Calculated properties

* Y₂Al₂₅N₂₇ [Imm2]: r2SCAN bulk modulus B 197 GPa
* Cu₂Ga₄(NH₃)₂Se₇ [Imm2]: HSE06 theoretical energy gap 0.10 eV